{"formula": "TiNbAl2", "sg": "Fm-3m", "xc": "DFT-LDA", "lowest optical phonon at the zone centre (negative if imaginary) [cm⁻¹]": 154.2}
{"formula": "InZnZrHf", "sg": "I4/mmm", "case": "P = 15 GPa", "xc": "DFT (PBEsol)", "lowest optical phonon at the zone centre (negative if imaginary) [cm⁻¹]": 89.65}
{"formula": "CdNaCs2F6", "sg": "Fm-3m", "xc": "AM05", "lowest optical phonon at the zone centre (negative if imaginary) [cm⁻¹]": 52.56}
{"formula": "LiSbTe2", "sg": "P4mm", "xc": "BEEF-vdW", "lowest optical phonon at the zone centre (negative if imaginary) [cm⁻¹]": -50.88}